ScGaBN3 in #156 by optB88-vdW => calculated direct band gap 2.381 eV
SnC3 in #115 by PBE0@PBE => calculated direct band gap 2.167 eV
YGe2SbTe5 in #156 by GGA-PBE => calculated Eg 0.5 eV
CrAgS2 in #160, uniaxial strain ε = -0.75% along [1-100] by GGA-PBEsol (remark: doubtful) => electron effective mass 0.59 m_e